Simulation summary

## ordered AlSI0.5Br0.5 [No. 8], +2.4% [010]/[100] shear strain
rVV10 results
remark: without LO-TO splitting
highest zone-center phonon frequency: 463 cm-1

## FeYO3 [No. 167], lattice fixed to that of LaFeO3
r2SCAN+SOC results
largest spin moment on one atom: 4.164 μB
largest orbital moment on one atom, in size: 0.013 μB

## ordered MgS0.25Se0.5Te0.25 [No. 25]
LDA results
shear modulus (Hill average): 14.83 GPa
Young's modulus (Hill average): 40.48 GPa
Poisson's ratio (Hill average): 0.364
longitudinal speed of sound in a polycrystal: 4.590 km/s
transverse speed of sound in a polycrystal: 2.119 km/s

## V4Pt [R-3m]
r²SCAN results
phonon-limited resistivity at 300 K: 29.1 μΩ cm

## Hf2GeSb3 [No. 115]
r²SCAN results
density: 9.873 g/cm³
mean distance to the nearest neighbour: 2.917 Å
lattice constant a: 3.942 Å
lattice constant c: 8.604 Å
mean distance from the Ge site to its 8 nearest neighbours: 2.878 Å

## MgCd2S2Te [P3m1], +4.5% biaxial strain in the (0001) plane
HSE06 results
volume: 29.3 Å³/atom

## hexagonal GaN, uniaxial strain ∥ [1-100]: +2.4%, transverse dimensions constant
EV93 results
calculated smallest direct gap: 2.023 eV
expt.: unstrained GaN (wurtzite, P63mc): band gap 3.44 eV (300 K)

## Mo3Nb6ZrHf2 [No. 65]
GGA-PBEsol results
volume: 17.8 Å³/atom